Calculated properties

When AlB6As7 (space group R3) is calculated with HSE06, the energy of formation is -0.1 eV/atom.
We ran PBEsol on Sr3Mg4La (space group P4/mmm) and found that its energy of formation is -0.1 eV/atom.
We ran AM05 on TaMoO5 (space group P4/nmm) and found that its energy of formation is -2.4 eV/atom.
We ran vdW-DF-C09 on GeHfS2Te2 (space group P-3m1) and found that its energy of formation is -0.6 eV/atom.
We ran HSE06 on CrTiH5 (space group Immm) (remark: doubtful: it includes the strain energy of another functional's geometry) and found that its energy of formation is 0.1 eV/atom.
When CsNa2As (space group R3m) is calculated with HSE06, the energy of formation is -0.4 eV/atom.
When Mg3SnSi2O8 (space group C2/m) is calculated with r2SCAN, the energy of formation is -2.6 eV/atom.
When TiNiCu2 (space group P4/nmm) is calculated with RPA@r2SCAN, the energy of formation is -0.2 eV/atom.
We ran HSE06 on PtCuPTe2 (space group Cmc21) (remark: doubtful: it includes the strain energy of another functional's geometry) and found that its energy of formation is -0.3 eV/atom.
When Zn4SSeTe2 (space group C2/m) is calculated with PBEsol, the energy of formation is -0.3 eV/atom.
We ran MACE-MPA-0 (machine-learned potential) on PbTa2O6 (space group P4/mmm) and found that its energy of formation is -2.7 eV/atom.
When TiTaAl6 (space group C2/m) is calculated with PBEsol, the energy of formation is -0.4 eV/atom.
We ran r2SCAN on TaWSn2S8 (space group P3m1) (remark: doubtful: it includes the strain energy of another functional's geometry) and found that its energy of formation is -0.6 eV/atom.
We ran AM05 on La3Au2 (space group R-3c) (remark: doubtful: it includes the strain energy of another functional's geometry) and found that its energy of formation is -0.5 eV/atom.
When Ta5In11 (space group P4mm) is calculated with mBEEF (remark: doubtful: it includes the strain energy of another functional's geometry), the energy of formation is 0.2 eV/atom.
We ran PBEsol on Cd5Hg2Se2Te5 (space group R3m) and found that its energy of formation is -0.3 eV/atom.